1. Ag4Nb (I4/m, no. 87), ε_biax = -1% in the (001) plane: r2SCAN meta-GGA wavenumber of the lowest-lying optical phonon at the Brillouin zone centre (negative if imaginary) 114.4 1/cm
2. corundum-type In2O3 (R-3c), +1.5% biaxial strain in the (11-20) plane, other dimensions held: GGA-PBEsol calculated electronic band gap 0.92 eV; vs expt.: unstrained In2O3 (corundum type, R-3c): band gap 3.0 eV (approximate)
3. La2Hf2O5Se2 (I4/mmm): vdW-DF-C09 electron band mass 0.64 m_e
4. 1T-TaS2 (P-3m1), +1.2% uniaxial strain along [11-20]: r2SCAN+D3(BJ) average lateral strain -0.248 %